Simulation summary

We ran transition-state theory on rev-vdW-DF2//r2SCAN+rVV10 on isopropoxodimethylaluminium adsorbed on a full inhibitor layer of aniline (bound by aniline → C6H6N* + ½ H2; 1.9 per nm²), less one molecule per cell, on bare Ru(0001) (1.57 nm² cell, gas at 10 Pa) (remark: not checked against measurements; with estimated vibrations) and found that its common logarithm of the fraction of sites occupied by the intact molecule at equilibrium at 250 °C, disregarding reactions is 0.0.
When the reaction O-H* + Ru(EtCp)2 → O-Ru(EtCp)* + EtCpH (Ru(EtCp)2 = bis(ethylcyclopentadienyl)ruthenium) at a full inhibitor layer of 3-hexyne (bound by hexyne + H* → C6H11*; 2.5 per nm²), less one molecule per cell, on amorphous HfO2 with 6.7 OH per nm² (1.19 nm² cell, gas at 10 Pa) is calculated with transition-state theory on r2SCAN+rVV10 (remark: not checked against measurements; crowded by its periodic images; from a constrained structure, not a true saddle; one patch of a glass that a learned potential made; with estimated vibrations), the Arrhenius activation energy at 250 °C, relative to the adsorbed state is 2.30 eV, the log10(ν / s⁻¹) of the reaction out of the adsorbed state at 250 °C is 12.5 and the log10[k(250 °C)/s⁻¹] for the adsorbed precursor state reacting is -9.7.
We ran scalar-relativistic r2SCAN on the Re + Re system (two neutral atoms in free space) (lowest electronic state found, relative to the separate atoms) (remark: not checked against measurements) and found that its two-body interaction energy at 0.45 Å separation is 7418.6 eV, its two-body interaction energy at 0.5 Å separation is 5215.6 eV, its two-body interaction energy at 0.6 Å separation is 2629.4 eV, its two-body interaction energy at 0.7 Å separation is 1423.9 eV, its two-body interaction energy at 0.8 Å separation is 805.5 eV and its two-body interaction energy at 0.9 Å separation is 467.3 eV.
When cation–anion codoped Pca2₁ ZrO2 (Ga on 12.5% of cation sites, F on 6.25% of anion sites) (stress-free, one quasi-random Zr28Ga4O60F4 cell) is calculated with r2SCAN+rVV10, the mean strain-clamped static permittivity, electronic plus ionic is 29.0, the static dielectric constant along the long a axis at fixed strain is 20.5, the static relative permittivity εr along the b axis at constant strain is 26.2 and the κ along the polar axis c (static, fixed strain) is 40.1.
When the gas-phase proton-transfer reaction Al(C2H5)3 + HCl → Al(C2H5)2Cl + C2H6 is calculated with transition-state theory with Eckart tunneling on ωB97M-V//ωB97X-D3(BJ) (remark: this method missed its lab check on rates; overstated, as the saddle lies below the reactants), the common logarithm of the high-pressure limiting rate coefficient in cm³ molecule⁻¹ s⁻¹ at 100 °C is -12.7, the common logarithm of the high-pressure limiting rate coefficient in cm³ molecule⁻¹ s⁻¹ at 200 °C is -12.7, the common logarithm of the high-pressure limiting rate coefficient in cm³ molecule⁻¹ s⁻¹ at 300 °C is -12.8 and the common logarithm of the high-pressure limiting rate coefficient in cm³ molecule⁻¹ s⁻¹ at 400 °C is -12.8.
We ran r2SCAN on an O atom (bonded to 3 Ga; to 4 Ga without the defect; 3.31 Å from the defect) at interstitial H (charge +1; as a hydroxyl; nearest metals Ga at 2.4 Å, Ga at 2.5 Å, Ga at 2.6 Å, Ga at 2.7 Å and Ga at 3.2 Å) in amorphous Ga2O3 (remark: such values missed their lab check; a learned potential made the glass) and found that its nuclear quadrupole coupling constant C_Q of ¹⁷O is 3.86 MHz and its ηQ is 0.83.
We ran r2SCAN+rVV10 on layered hexagonal AlN (layers constrained to be planar) doped with 6.25% Zn on the cation sublattice and charge-compensated by 2.08% vacancies on the N sublattice (stress-free, one quasi-random Al45Zn3N47 cell) (remark: not checked against measurements) and found that its lattice constant a is 3.306 angstrom and its lattice parameter c is 4.154 angstrom.
We ran ωB97X-D3(BJ) on Ru(tmm)(CO)2 + CH3OH → RuH(CH3O)(tmm)(CO)2 (oxidative addition, gas phase) (tmm: trimethylenemethane) and found that its Hirshfeld stockholder charge of the first reactant's ruthenium atom is 0.34 e, its length of the reacting O–H bond in the second reactant is 0.96 angstrom, its Mayer bond order of the reacting O-H bond in the second reactant is 0.98 and its net atomic charge of O in the second reactant from Hirshfeld analysis is -0.26 e.